DFT results

- Y2C2IBr, Te substituting for Br in a sheet, 1 in 4: PBE ΔE_sub 1.63 eV
- Hf3ZrTe3S2Se3 (Cm): r2SCAN (remark: doubtful: it includes the strain energy of another functional's geometry) E_f -1.41 eV/atom